Computed values

Ti$_{6}$C$_{2}$O (space group P4$_{2}$/mnm) by DFT (r2SCAN) → ⟨q$_{Bader}$⟩(Ti) 1.06 e, ⟨q$_{Bader}$⟩(C) -2.42 e, ⟨q$_{Bader}$⟩(O) -1.54 e
U$_{6}$Co$_{12}$Ge$_{4}$C (space group Im-3m) by DFT (r2SCAN) → nearest-neighbour U–C distance 2.47 Å, nearest-neighbour Co–Ge distance 2.50 Å